Calculated properties

| Formula | Symmetry | System | Theory | Remark | Result |
|---|---|---|---|---|---|
| As1 Nb1 Zr1 | I4/mmm, tetragonal | -0.8% biaxial strain in the (001) plane | TM | - | density of states N(E) averaged over approximately EF ± 0.2 eV 0.530 states/eV per atom; mean in-plane normal stress in the tension-positive convention -2.364 GPa |
| Ru1 Sc2 Zn2 | I4/mmm, tetragonal | - | r2SCAN+D3(BJ) | doubtful | density of states N(E) averaged over approximately EF ± 0.2 eV 0.279 states/eV per atom |
| Au3 In2 Sc2 | R-3m, rhombohedral | - | r2SCAN+SOC | - | density of states N(E) averaged over approximately EF ± 0.2 eV 0.492 states/eV per atom |
| Hf2NbSi | P4/mmm | on the lattice of Hf2NbGa | HISS | - | density of states N(E) averaged over approximately EF ± 0.2 eV 0.641 states/eV per atom; average Fermi velocity 3.913 10⁵ m/s |
| TcNiPdSe6 | P312 | - | rev-vdW-DF2 | doubtful: a missing or small moment may come from starting with too little spin, or none | density of states N(E) averaged over approximately EF ± 0.2 eV 0.785 states/eV per atom; maximum local spin moment 0.000 Bohr magnetons |
| FeB-type TiSi | Pnma, orthorhombic | +0.5% biaxial strain in the (001) plane | r²SCAN | - | density of states N(E) averaged over approximately EF ± 0.2 eV 0.275 states/eV per atom; strain energy 0.734 meV/atom; mean in-plane normal stress in the tension-positive convention 1.637 GPa |
| NbNiCuAl | F-43m | - | TPSS | - | density of states N(E) averaged over approximately EF ± 0.2 eV 0.579 states/eV per atom; average Fermi velocity 3.803 10⁵ m/s |
| antiperovskite Fe3PdN | - | - | optB86b-vdW+SOC | - | density of states N(E) averaged over approximately EF ± 0.2 eV 0.892 states/eV per atom; maximum local spin moment 2.550 Bohr magnetons; largest magnitude of the atomic orbital moment μL 0.063 Bohr magnetons |
| C1 In1 Nb2 | R3m, rhombohedral | - | r2SCAN+SOC | - | density of states N(E) averaged over approximately EF ± 0.2 eV 0.418 states/eV per atom; average Fermi velocity 4.542 10⁵ m/s |
| antiperovskite Cr3PtN | - | - | optB88-vdW+SOC | not the ground state; doubtful | density of states N(E) averaged over approximately EF ± 0.2 eV 1.492 states/eV per atom |
| C15 ZrCo2 | Fd-3m | - | HSE06 | - | density of states N(E) averaged over approximately EF ± 0.2 eV 0.869 states/eV per atom |
| O3-LiMoO2 | - | at 2 GPa | vdW-DF3-opt1 | - | density of states N(E) averaged over approximately EF ± 0.2 eV 0.243 states/eV per atom; average Fermi velocity 6.566 10⁵ m/s |
| Sn1 Zn1 | Pm-3m, cubic | - | PBEsol | - | density of states N(E) averaged over approximately EF ± 0.2 eV 0.447 states/eV per atom; average Fermi velocity 13.62 10⁵ m/s; Drude ħω_p (rms average over x, y and z) 11.40 eV; orientation-averaged ρλ product 5.872 10⁻¹⁶ Ω m² |
| orthorhombic VIr | - | -2.4% uniaxial strain along [010] | SG4 | - | density of states N(E) averaged over approximately EF ± 0.2 eV 0.690 states/eV per atom; average Fermi velocity 2.837 10⁵ m/s; strain energy 7.176 meV/atom; tension-positive uniaxial stress -7.000 GPa |
| Nb3Au2 | I4/mmm | +3% uniaxial strain along [100], other dimensions held | OFR2 | - | density of states N(E) averaged over approximately EF ± 0.2 eV 0.684 states/eV per atom; strain energy 11.55 meV/atom; tension-positive uniaxial stress 7.054 GPa |
| C1 Ga1 Hf1 W1 | P-3m1, trigonal | - | r²SCAN | - | density of states N(E) averaged over approximately EF ± 0.2 eV 0.323 states/eV per atom |